With DFT-PBEsol, we obtain for Li2BaCrO4 (space group I-42m, tetragonal) (on the lattice of Li2SrCrO4) a magnetic moment of 0.25 μ_B/atom.